First-principles data

Q: What does r2SCAN give for SrCaMg4BiSb3 (space group P2_1/m, monoclinic)?
A: The density is 4.31 g/cm³, the energy above competing phases is 118 meV/atom and the cohesive energy is 2.82 eV/atom.

Q: What does r2SCAN give for SnGeO4 (space group P2_1/c, monoclinic)?
A: The density is 6.65 g/cm³, the energy above competing phases is 35 meV/atom and the cohesive energy is 4.89 eV/atom.

In the lab, ZrMo2O8 (C2/c) shows a density of 4.771 g/cm³ (monoclinic, powder, X-ray density, X-ray diffraction).
Task: estimate the vdW-DF3-opt2 result for beta-ZrMo2O8.
Answer: density 4.93 g/cm³ and energy above competing phases 20 meV/atom

Task: estimate the r2SCAN result for Pb3Re3O11 (space group Pn-3, cubic).
Answer: density 10.22 g/cm³, energy above competing phases 85 meV/atom, cohesive energy 5.18 eV/atom and states at Fermi level 0.37 per eV per atom

Q: What does r2SCAN give for Dy2IrAg (space group P2_1/m, monoclinic) (spin-paired calculation)?
A: The density is 11.56 g/cm³ and the states at Fermi level is 0.697 per eV per atom.

Task: estimate the r2SCAN result for τ-boride Ti2Co21B6.
Answer: density 8.24 g/cm³, cohesive energy 5.22 eV/atom and states at Fermi level 0.73 per eV per atom

Q: What does r2SCAN give for BeGa2ThN4 (space group P3_121, trigonal)?
A: The density is 7.70 g/cm³, the energy above competing phases is 225 meV/atom and the cohesive energy is 5.21 eV/atom.

Task: estimate the r2SCAN result for AgZn2InSe4 (space group Pmn2_1, orthorhombic).
Answer: density 5.50 g/cm³ and cohesive energy 2.97 eV/atom

Q: What does r²SCAN+rVV10 give for HfOS (space group P2_13, cubic)?
A: The density is 8.28 g/cm³, the energy above competing phases is -19 meV/atom and the cohesive energy is 7.06 eV/atom.

Task: estimate the r2SCAN result for La3Y9Sc7Al12SbO48 (space group R3, rhombohedral).
Answer: density 4.70 g/cm³, energy above competing phases 38 meV/atom and cohesive energy 6.83 eV/atom

Q: What does r²SCAN+rVV10 give for Sb2TeSe2 (space group P-3m1)?
A: The density is 5.94 g/cm³, the energy above competing phases is 53 meV/atom and the cohesive energy is 2.87 eV/atom.

Task: estimate the r2SCAN result for Ag3In2O4 (space group P-3m1, trigonal).
Answer: density 7.49 g/cm³, cohesive energy 3.81 eV/atom and states at Fermi level 0.16 per eV per atom

Task: estimate the r2SCAN result for KLiC12 (space group P6/mmm, hexagonal).
Answer: density 2.20 g/cm³, energy above competing phases 13 meV/atom, cohesive energy 6.73 eV/atom and states at Fermi level 0.21 per eV per atom

Experimentally, TlF (orthorhombic, Pbcm) has a density of 8.36 g/cm³.
Task: estimate the rev-vdW-DF2 result for TlF (space group P-3m1, trigonal).
Answer: density 7.03 g/cm³ and energy above competing phases 44 meV/atom

Task: estimate the r2SCAN result for Sc2N4S (space group Fd-3m).
Answer: density 4.03 g/cm³, energy above competing phases 655 meV/atom, cohesive energy 5.01 eV/atom and states at Fermi level 0.25 per eV per atom

Task: estimate the r²SCAN+rVV10 result for HgIn4P4S (space group R3m, rhombohedral).
Answer: density 5.31 g/cm³, energy above competing phases 26 meV/atom and cohesive energy 3.20 eV/atom